Calculated properties

| crystal | symmetry | case | functional | strain component in the direction normal to (0001) [%] |
|---|---|---|---|---|
| VN | P6₃/mmc, no. 194 | +1% biaxial strain parallel to (0001) | GGA-PBEsol | -0.483 |
| InAlN2 | R-3m | -0.5% biaxial strain in the (0001) plane | GGA-PBEsol | 0.202 |